PtCoW [Imm2, No. 44], -2% uniaxial strain along [010] by DFT (PBEsol) => volume 13 Å³ per atom